Computed values

| Crystal | Symmetry | Functional | Result |
|---|---|---|---|
| Sc2Se | Pnma | r2SCAN | E_f -1.2 eV atom⁻¹ |
| HfAuZn | P63/mmc | r2SCAN | absorptive part of the interband relative permittivity at 3 eV 12; absorptive part of the interband relative permittivity at 5 eV 8.2 |